We ran r²SCAN on a CaLaPd4Si4(103) slab (space group P4/mmm) and found that its γ_surf is 1.1 J m⁻².
We ran RPBE on ScRhSb (space group F-43m) (remark: −1.14 eV and −1.51 eV on other faces) and found that its O adsorption energy (RPBE) is -0.86 eV.